Within GGA-PBEsol, a (1 0 1) slab of HfMo₂Ga₂ [P4/mbm, no. 127] (10.6 Å film) is found to have a density of states within about 0.2 eV of the Fermi level of 0.583 states/eV per atom.
A nanosheet of W₃Mo₂S₇Se₃ [Cm, no. 8] (2 layers) was studied in HSE06+D3(BJ), where its electron effective mass equals 0.36 m_e.
A neutral Teᵢ center in BeZnTe₂ [P3m1, no. 156] (36-atom cell) was studied in HSE, where its largest shift of a host atom equals 1.328 Å.
A (0 0 1) slab of Hf₂Pt₃ [I4/mmm, no. 139] (21.8 Å film) was studied in GGA-PBEsol, where its density of states within about 0.2 eV of the Fermi level equals 0.672 states/eV per atom.
CoPdSb₂ [P3̄m1, no. 164] was studied in LDA, where its theoretical band gap equals 0.0 eV.
Within HSE, an Al_Cd center (next to 3 S and 1 Se) in Cd₆S₄SeTe [R3, no. 146] (1 in 12) is found to have a substitution energy of 0.6 eV.
RhSn4 [P4/nbm] was studied in LDA, where its density of states within about 0.2 eV of the Fermi level equals 0.385 states/eV per atom.
A neutral Vac_Zr center in Zr₂InGa₂ [P4/mbm, no. 127] (30-atom cell, from the pure elements) was studied in HSE (remark: doubtful: it includes the strain energy of another functional's geometry), where its formation energy equals 2.5 eV.